Simulation summary

tetragonal RuLaAsO (space group P4/nmm, #129), (1 0 0) slab, 4.1 Å thin film by r²SCAN -> IP 4.1 eV
stannite Cu2ZnSiTe4 (space group I-42m), As substituting for Zn, 1 in 4 by mBEEF (remark: doubtful: it includes the strain energy of another functional's geometry) -> ΔE$_{sub}$ 2.3 eV
tetragonal B$_2$PAs (space group I-42d, #122), (1 1 0) slab, 11.5 Å thin film by TASK -> IP 5.4 eV
orthorhombic Ni$_2$Ti$_2$GeSi (space group Pmc2$_1$, #26) by r2SCAN-L -> mean density of states in a window of roughly ±0.4 eV centred on E$_F$ 0.536 states/eV per atom
tetragonal Zn$_2$Hf$_3$ (space group P4/mmm, #123), (1 0 1) slab, 12.7 Å thin film by HSE -> calculated band gap 0.0 eV
orthorhombic CuCoMgO$_3$ (space group Pmn2$_1$, #31) by BEEF-vdW (remark: doubtful) -> near-E$_F$ spin polarization -45.72 %
rhombohedral Zn$_3$MgSe$_3$Te (space group R3m, #160), Cu dopant on a Zn site (site 3 of 3), 1 of 12 replaced by DD-RSH-CAM (remark: doubtful: a missing or small moment may come from starting with too little spin, or none) -> calculated maximum gap around the Fermi energy 1.405 eV, total magnetization of the cell 0.000 μB, largest local magnetic moment (spin contribution) 0.000 μB
ZrSn2PtSe8 (space group C2), sheet, 2 layers by r²SCAN -> IP 6.2 eV